compound & space group & functional & E$_{f}$ [eV/atom] \\
\hline
Cu$_{4}$MnSe$_{4}$ & P-43m & r2SCAN & -0.32 \\
La$_{2}$CuAu$_{2}$ & C2/m & r2SCAN & -0.70 \\
C$_{16}$H$_{12}$N$_{2}$ClF & P-1 & HSE06+D3 & -0.09 \\
CuNbTe$_{2}$ & P2$_{1}$/m & r2SCAN+rVV10 & -0.41 \\